DFT results

## substrate-free ZrO$_{2}$ film 8 cation layers thick, cut parallel to the (112) plane of the tetragonal P42/nmc crystal, indexed on a 3.6 × 3.6 × 5.2 Å cell, with 4 H2O taken up on each face per 37 Å² cell
r2SCAN+rVV10 results
remark: not checked against measurements; it may have no barrier to the lower form; only metastable
mean surface M–(μ_1-H$_{2}$O) distance: 2.40 Å
average Bader charge of surface H$_{2}$O bonded to 1 cation: -0.03 e

## a free-standing (001) film of 6 cation layers cut from monoclinic (P21/c) Hf0.5Zr0.5O2, Hf and Zr in alternate planes, with 2 HF taken up on each face per 27 Å² cell
r2SCAN+rVV10 results
remark: not checked against measurements; sensitive to the arrangement of H
mean bond length of H$_{2}$O with 1 nearest-neighbour cation at the face of lower vacuum energy: 2.28 Å
mean Bader charge on H$_{2}$O coordinated to 1 cation on the lower-vacuum-level side: 0.05 e